gas-phase dissociation B(NH2)(NHtBu)2 → B(NHtBu)2 + NH2 by PBE0-D3(BJ)//ωB97X-D3(BJ) (remark: not checked against measurements) => bond dissociation energy at 0 K 4.98 eV
gas-phase dissociation LaEt2(OH) → LaEt2 + OH by ωB97M-V//ωB97X-D3(BJ) (remark: not checked against measurements) => bond dissociation energy at 0 K 5.47 eV
the gas-phase dissociation MoF5(hmds) → MoF4(hmds) + F, hmds: bis(trimethylsilyl)amido by r²SCAN-D4//ωB97X-D3(BJ) (remark: not checked against measurements) => bond dissociation energy at 0 K 3.80 eV
gas-phase dissociation Te(NH2)(NHtBu) → Te(NH2) + NHtBu by r²SCAN-D4//ωB97X-D3(BJ) (remark: not checked against measurements) => bond dissociation energy at 0 K 1.93 eV
the gas-phase dissociation InF3(SMe2) → InF2(SMe2) + F by CCSD(T)//ωB97X-D3(BJ) (remark: not checked against measurements) => bond dissociation energy at 0 K 4.79 eV
gas-phase dissociation CoCp(thf) → Co(thf) + Cp, thf: tetrahydrofuran by B2GP-PLYP-D3(BJ)//ωB97X-D3(BJ) (remark: not checked against measurements) => bond dissociation energy at 0 K 3.73 eV
gas-phase dissociation W(CO)4(NMe3) → W(CO)4 + NMe3 by B2GP-PLYP-D3(BJ)//ωB97X-D3(BJ) (remark: not checked against measurements) => bond dissociation energy at 0 K 1.96 eV
gas-phase dissociation Se(tBu)2 → Se(tBu) + tBu by CCSD(T)//ωB97X-D3(BJ) (remark: not checked against measurements) => bond dissociation energy at 0 K 2.45 eV
gas-phase dissociation MoO2H(iPr-amd) → MoO2(iPr-amd) + H, iPr-amd: N,N'-diisopropylacetamidinato by ωB97M-V//ωB97X-D3(BJ) (remark: not checked against measurements) => bond dissociation energy at 0 K 2.38 eV
the gas-phase dissociation BMe2(NiPr2) → BMe2 + NiPr2 by PBE0-D3(BJ)//ωB97X-D3(BJ) (remark: not checked against measurements) => bond dissociation energy at 0 K 4.90 eV
loss of NiPr$_{2}$ from PH$_{2}$(NiPr$_{2}$) to give PH$_{2}$ in the gas phase by r²SCAN-D4//ωB97X-D3(BJ) (remark: not checked against measurements) => bond dissociation energy at 0 K 2.39 eV
the gas-phase dissociation Mg(EtCp)(NH2) → Mg(EtCp) + NH2 by CCSD(T)//ωB97X-D3(BJ) (remark: not checked against measurements) => bond dissociation energy at 0 K 3.60 eV
gas-phase dissociation Ru(acac)2(cod) → Ru(acac)(cod) + acac, acac: acetylacetonato, cod: 1,5-cyclooctadiene by r²SCAN-D4//ωB97X-D3(BJ) (remark: not checked against measurements) => bond dissociation energy at 0 K 2.98 eV